First-principles data

tetragonal PtZn2 (I4/mmm, #139) by HSE06 => density of states within about 0.2 eV of the Fermi energy 0.319 states/eV per atom, mean carrier speed at the Fermi energy 7.978 10⁵ m/s
cubic CoMnTe (F-43m, #216), [111] axis strained uniaxially by -3% by LDA => density of states within about 0.2 eV of the Fermi energy 0.452 states/eV per atom, mean carrier speed at the Fermi energy 4.235 10⁵ m/s, electron spin polarization in an energy window around E_F 99.99 %, highest spin magnetic moment among all atomic sites 3.292 μB
tetragonal Ag2MgSe4Sn (P-42m, #111), [001] axis strained uniaxially by +3% by WC => density of states within about 0.2 eV of the Fermi energy 0.106 states/eV per atom
cubic Ga2OSc6 (Fm-3m, #225) by SCAN+rVV10 (remark: doubtful: the average over energy may be far from the value at the Fermi level itself, and can even change the other way) => density of states within about 0.2 eV of the Fermi energy 1.029 states/eV per atom
trigonal As2Au2Y (P-3m1, #164) by r2SCAN => density of states within about 0.2 eV of the Fermi energy 0.285 states/eV per atom, polarization-averaged intraband plasma energy 4.278 eV, bare in-plane plasma frequency ω_p,ab 3.769 eV, intraband plasma energy for polarisation parallel to the c axis 5.148 eV, orientationally averaged ρλ figure of merit 20.83 10⁻¹⁶ Ω m², product of resistivity and electron mean free path in the ab plane 25.77 10⁻¹⁶ Ω m²
tetragonal In6Rh (P4/mmm, #123) by HSE06 => density of states within about 0.2 eV of the Fermi energy 0.411 states/eV per atom
NbCdI4 (C2/m) by HSE06+D3(BJ) => density of states within about 0.2 eV of the Fermi energy 0.570 states/eV per atom
tetragonal Fe2NiW (I4/mmm, #139) by LDA => density of states within about 0.2 eV of the Fermi energy 0.990 states/eV per atom, mean carrier speed at the Fermi energy 2.966 10⁵ m/s, electron spin polarization in an energy window around E_F -42.74 %, highest spin magnetic moment among all atomic sites 1.515 μB
rhombohedral AlNiSr2 (R3m, #160) by r²SCAN+rVV10 => density of states within about 0.2 eV of the Fermi energy 0.811 states/eV per atom, mean carrier speed at the Fermi energy 3.962 10⁵ m/s
tetragonal Co3Ir5 (P4/mmm, #123) by HISS (remark: doubtful: the cell isn't fully relaxed) => density of states within about 0.2 eV of the Fermi energy 0.478 states/eV per atom, electron spin polarization in an energy window around E_F -27.58 %, highest spin magnetic moment among all atomic sites 2.505 μB
2H-Se2Ta, applied [1-100]–[0001] shear of +3.38% by rVV10 => density of states within about 0.2 eV of the Fermi energy 0.865 states/eV per atom, elastic strain energy 0.544 meV atom⁻¹, τ 0.221 GPa
cubic PtTi3 (Pm-3n, #223), under 4.5 GPa by r²SCAN+SOC => density of states within about 0.2 eV of the Fermi energy 1.142 states/eV per atom
monoclinic Se6SnTi2 (C2/m, #12) by revTPSS (remark: doubtful) => density of states within about 0.2 eV of the Fermi energy 0.160 states/eV per atom
NiPtAl2 (P4/mmm), +0.8% uniaxial strain along [001] by HSE06 => density of states within about 0.2 eV of the Fermi energy 0.323 states/eV per atom, mean carrier speed at the Fermi energy 8.500 10⁵ m/s, elastic strain energy 0.388 meV atom⁻¹, applied uniaxial stress (σ > 0 for tension) 0.903 GPa
rhombohedral GeInTe2 (R-3m, #166), [1-100] axis strained uniaxially by +1% by r2SCAN => density of states within about 0.2 eV of the Fermi energy 0.393 states/eV per atom, mean carrier speed at the Fermi energy 7.624 10⁵ m/s, elastic strain energy 0.483 meV atom⁻¹, applied uniaxial stress (σ > 0 for tension) 0.510 GPa
MoGeAs (P3212) by LDA => density of states within about 0.2 eV of the Fermi energy 0.692 states/eV per atom
tetragonal AuPdZn (I4mm, #107), +1.5% isotropic strain within the (001) plane by PBEsol => density of states within about 0.2 eV of the Fermi energy 0.317 states/eV per atom, mean carrier speed at the Fermi energy 8.316 10⁵ m/s, elastic strain energy 1.370 meV atom⁻¹, mean in-plane stress (negative in compression) 0.150 GPa
tetragonal NiRh2Zr (P4/mmm, #123) by HSE06 => density of states within about 0.2 eV of the Fermi energy 0.744 states/eV per atom, mean carrier speed at the Fermi energy 4.173 10⁵ m/s, G_Hill 106.3 GPa, Hill Young's modulus E_H 274.4 GPa, c11 319.4 GPa, c12 165.9 GPa
hexagonal MoRu7 (P-6m2, #187) by WC => density of states within about 0.2 eV of the Fermi energy 0.881 states/eV per atom
tetragonal BaMgSn (P4/nmm, #129) by MS0 => density of states within about 0.2 eV of the Fermi energy 0.113 states/eV per atom
half-Heusler BiErPt by WC (remark: doubtful: the run may have ended in a false, metastable or unconverged electronic or spin state) => density of states within about 0.2 eV of the Fermi energy 6.061 states/eV per atom, mean carrier speed at the Fermi energy 0.379 10⁵ m/s, electron spin polarization in an energy window around E_F -94.40 %, highest spin magnetic moment among all atomic sites 2.572 μB
AlCHf2 MAX phase by PBEsol => density of states within about 0.2 eV of the Fermi energy 0.282 states/eV per atom, G_Hill 111.0 GPa, Hill Young's modulus E_H 264.9 GPa, c11 303.9 GPa, c12 68.96 GPa, c13 70.59 GPa
tetragonal Ge2W (I4/mmm, #139), +1% isotropic strain within the (001) plane by WC+SOC => density of states within about 0.2 eV of the Fermi energy 0.274 states/eV per atom, mean carrier speed at the Fermi energy 4.157 10⁵ m/s
BaMg2AgIn (I4mm) by HISS+SOC => density of states within about 0.2 eV of the Fermi energy 0.695 states/eV per atom